Simulation summary

When a CoMoNb2(110) slab in No. 225 (slab thickness = 8.8 Å) is calculated with DFT-r2SCAN, the calculated band gap is 0.00 eV.
We ran r²SCAN+SOC on NPtScTi2 in No. 140 and found that its calculated band gap is 0.00 eV.
We ran DFT-HSE06 on ordered MgHf0.5Ti1.5O5 in No. 8 and found that its calculated band gap is 4.59 eV.
We ran DFT-HSE06 on a (111) film of NNi6Zn2 (ca. 12 Å thick, in the ordered crystal's own setting) and found that its calculated band gap is 0.00 eV.
When the (110) surface of Sc2Ag2Al in Cmmm (4.2 Å film) is calculated with DFT-PBEsol, the calculated band gap is 0.00 eV.
When Al3RhRu3Ti in No. 99 is calculated with DFT-HSE06, the calculated band gap is 0.00 eV.
When the (100) surface of CaCu2GaGe in Imm2 (12.0 Å film) is calculated with DFT-PBEsol, the calculated band gap is 0.00 eV.
We ran SG4 on the (110) surface of WPd5Cu4 in P4/mmm (7.9 Å film) and found that its calculated band gap is 0.00 eV.
When a Mo3V5(110) slab in No. 123 (slab thickness = 6.4 Å) is calculated with HISS, the calculated band gap is 0.00 eV.
We ran DFT-HSE06 on a (110) film of Ti3RhPt2 (about 8 Å thick ({110} on the underlying tetragonal axes), with Pd for the outermost Pt) and found that its calculated band gap is 0.00 eV.
We ran DFT-HSE06 on an ordered Cd0.8Hg0.2Se0.2Te0.8(010) slab in No. 8 (slab thickness = 6.8 Å) and found that its calculated band gap is 2.00 eV.
We ran DFT (LDA) on P2STe2 in No. 12 and found that its calculated band gap is 0.39 eV.
We ran DFT-HSE06 on a SiTaV(001) slab in No. 62 (slab thickness = 3.9 Å) and found that its calculated band gap is 0.00 eV.
We ran N12-SX on AgC2K in No. 123 and found that its calculated band gap is 3.21 eV.
When an ordered Sn0.25Ge0.75(100) slab in No. 5 (film thickness: 10.4 Å, termination: H) is calculated with DFT-HSE06, the calculated band gap is 1.17 eV.
When the (100) surface of ScCo4Sb2 in P42/mnm (10.9 Å film) is calculated with DFT-r2SCAN, the calculated band gap is 0.00 eV.
We ran SG4 on a CoGe2PdSi2(11-20) slab in No. 160 (slab thickness = 7.9 Å) and found that its calculated band gap is 0.00 eV.
When Au8ZnAl2 in P-1 is calculated with SOGGA, the calculated band gap is 0.00 eV.
We ran DFT-HSE06 on an Al2BGaP4(11-20) slab in No. 156 (slab thickness = 3.7 Å) and found that its calculated band gap is 2.07 eV.
We ran DFT-r2SCAN on the (001) surface of Ta11Ru in Immm (20.6 Å film) and found that its calculated band gap is 0.00 eV.
When a FeZr3(100) slab in No. 63 (slab thickness = 6.5 Å) is calculated with DFT-HSE06, the calculated band gap is 0.00 eV.
When a cesium calcium iodide(10-10) slab in No. 167 (slab thickness = 10.0 Å) is calculated with HISS, the calculated band gap is 5.16 eV.
When a GaTiZn(11-20) slab in No. 187 (slab thickness = 12.5 Å) is calculated with DFT-HSE06, the calculated band gap is 0.00 eV.
We ran DFT-HSE06 on InSbSe2 in No. 166 and found that its calculated band gap is 0.00 eV.
When a rubidium copper trifluoride(100) slab in No. 140 (slab thickness = 8.8 Å) is calculated with HISS, the calculated band gap is 0.00 eV.
We ran DFT-HSE06 on an Ag2Au6Ge(010) slab in No. 65 (slab thickness = 14.1 Å) and found that its calculated band gap is 0.00 eV.
We ran HSE12 on an ordered Ta0.5Nb0.5Mo(010) slab in No. 35 (slab thickness = 4.6 Å) and found that its calculated band gap is 0.00 eV.
We ran r²SCAN+D3(BJ) on a sheet of TaMo2S6 in Cm (1 layer) and found that its calculated band gap is 0.00 eV.
When S4TeZr in No. 12 is calculated with HSE06+D3, the calculated band gap is 1.50 eV.
We ran DFT-HSE06 on BiLa3Se2 in No. 164 and found that its calculated band gap is 0.00 eV.
We ran HSE03 on an AgAu2RhSc4(11-20) slab in No. 166 (slab thickness = 7.1 Å) and found that its calculated band gap is 0.00 eV.
When a PoSe3(001) slab in No. 229 (slab thickness = 17.6 Å) is calculated with DFT-HSE06, the calculated band gap is 0.00 eV.